Calculated properties

[r²SCAN] single aluminum adatom on the aluminum-terminated (100) face of CsCl-structured RuAl, ideal cut, lowest-energy termination (remark: not checked against measurements; uses lower magnetic states in which it wasn't relaxed): ν_HTST = 1.1 THz, saddle-point unstable-mode frequency (absolute value) = 1.6 THz
[r²SCAN] the Au vacancy on Al/Au-terminated P21/m AuAl(10-1), ideal cut, lowest-energy termination, cell with β = 92° (remark: not checked against measurements; a lower path may exist; this ideal face wouldn't be stable in equilibrium): attempt frequency ν0 (Vineyard) along [010] = 110 THz, magnitude of the imaginary phonon frequency at the diffusion saddle point, along [010] = 0.6 THz
[r²SCAN] adsorbed Rh atom on Al/Rh-terminated RhAl(211) (CsCl type), ideal cut (remark: not checked against measurements; a lower path may exist; uses lower magnetic states in which it wasn't relaxed; this ideal face wouldn't be stable in equilibrium): Vineyard attempt frequency across [01-1] = 79 THz, abs(ν‡), imaginary mode at the transition state, across [01-1] = 1.8 THz
[r²SCAN] single Al vacancy at the mixed Al/Hf-terminated HfAl(001) surface (CrB type), ideal cut (remark: not checked against measurements; this ideal face wouldn't be stable in equilibrium): attempt frequency ν0 (Vineyard) along [100] = 18 THz, magnitude of the imaginary phonon frequency at the diffusion saddle point, along [100] = 2.5 THz
[r²SCAN] the Ta vacancy on Si/Ta-terminated CuAl2-type Ta2Si(101), ideal cut, lowest-energy termination (remark: not checked against measurements; a lower path may exist; uses lower magnetic states in which it wasn't relaxed; this ideal face wouldn't be stable in equilibrium): Vineyard attempt frequency across [-1-11] = 19 THz, abs(ν‡), imaginary mode at the transition state, across [-1-11] = 2.0 THz
[r²SCAN] Si vacancy on the Si termination of B20-phase RhSi(110), ideal cut, lowest-energy termination (remark: not checked against measurements; a lower path may exist): Vineyard attempt frequency across [001] = 4.4 THz, abs(ν‡), imaginary mode at the transition state, across [001] = 2.9 THz
[r²SCAN] V_Si on Si-terminated R-3m CaSi2(0001), ideal cut, lowest-energy termination (remark: not checked against measurements; this ideal face wouldn't be stable in equilibrium): ν_HTST = 77 THz, saddle-point unstable-mode frequency (absolute value) = 3.9 THz
[r²SCAN] Cu adatom on Al/Cu-terminated D513 Cu2Al3(11-20), ideal cut (remark: not checked against measurements; this ideal face wouldn't be stable in equilibrium; the path runs obliquely to this direction): attempt frequency ν0 (Vineyard) along [001] = 4.1 THz, magnitude of the imaginary phonon frequency at the diffusion saddle point, along [001] = 1.8 THz
[r²SCAN] Al adatom on Al-terminated θ-CuAl2(211), ideal cut, lowest-energy termination (remark: not checked against measurements; this ideal face wouldn't be stable in equilibrium): attempt frequency ν0 (Vineyard) along [-111] = 58 THz, magnitude of the imaginary phonon frequency at the diffusion saddle point, along [-111] = 1.8 THz
[r²SCAN] Zr adatom on Al-terminated L12 Al3Zr(110), ideal cut, lowest-energy termination (remark: not checked against measurements; uses lower magnetic states in which it wasn't relaxed): Vineyard attempt frequency across [001] = 41 THz, abs(ν‡), imaginary mode at the transition state, across [001] = 1.8 THz
[r²SCAN] nickel monovacancy on the mixed aluminum–nickel termination of CsCl-type NiAl(110), ideal cut (remark: not checked against measurements): attempt frequency ν0 (Vineyard) along [001] = 75 THz, magnitude of the imaginary phonon frequency at the diffusion saddle point, along [001] = 4.3 THz
[r²SCAN] V_Ti at the Si/Ti-terminated C49 TiSi2(001) surface, ideal cut (remark: not checked against measurements; a lower path may exist; a lower form of the defect may exist; uses lower magnetic states in which it wasn't relaxed; this ideal face wouldn't be stable in equilibrium): attempt frequency ν0 (Vineyard) along [100] = 120 THz, magnitude of the imaginary phonon frequency at the diffusion saddle point, along [100] = 4.2 THz
[r²SCAN] CoSi2 [Fm-3m, #225], cobalt vacancy defect (Vac_Co) (remark: not checked against measurements; the vibrations may not be converged with the k-points; an unusually small prefactor, for which the harmonic approximation is untested): effective attempt frequency ν* from the Vineyard formula = 0.066 THz
[r²SCAN] the Si vacancy on Si-terminated fluorite NiSi2(111), ideal cut, lowest-energy termination (remark: not checked against measurements; this ideal face wouldn't be stable in equilibrium): ν_HTST = 8.9 THz, saddle-point unstable-mode frequency (absolute value) = 4.4 THz
[r²SCAN] atomic silicon adsorbed on the Si-terminated (10-10) surface of TaSi2 in the C40 structure, top atoms shifted to the lowest form found in the cut's own cell (remark: not checked against measurements; its lowest form is Si vacancy plus 2 × Si adatom; a lower path may exist; this form of the face wouldn't be stable in equilibrium): attempt frequency ν0 (Vineyard) along [010] = 35 THz, magnitude of the imaginary phonon frequency at the diffusion saddle point, along [010] = 2.8 THz
[r²SCAN] Al adatom on the Al termination of C2/m-CuAl(110), ideal cut, lowest-energy termination, cell with β = 125° (remark: not checked against measurements; this ideal face wouldn't be stable in equilibrium; the path runs obliquely to this direction): Vineyard attempt frequency across [1-10] = 8.0 THz, abs(ν‡), imaginary mode at the transition state, across [1-10] = 1.4 THz